First-principles data

PdSnTe (P213), (210) surface | r2SCAN | vacuum work function 4.76 eV
CaBe2Ge2-type TbIr2Si2 (101) surface | r2SCAN | vacuum work function 3.70 eV
NaHfW<sub>3</sub>Si<sub>8</sub>N<sub>16</sub>(0001) surface (P-6m2) | r2SCAN | vacuum work function 1.81 eV
MnFe5Al6 (Cmmm), (100) surface | r2SCAN | vacuum work function 4.55 eV
Hf-W-Al compound Hf<sub>2</sub>W<sub>3</sub>Al (R-3m), (02-21) surface plane | r2SCAN | vacuum work function 4.25 eV
Pt-Bi compound PtBi (Pmma), (001) surface plane | optB86b-vdW | vacuum work function 4.16 eV
HfGa2Al (P-3m1), (20-21) surface | r2SCAN | vacuum work function 4.35 eV
La-Co-Al compound LaCo<sub>2</sub>Al<sub>9</sub> (P6/mmm), (10-11) surface plane, no spin | PBEsol | vacuum work function 3.83 eV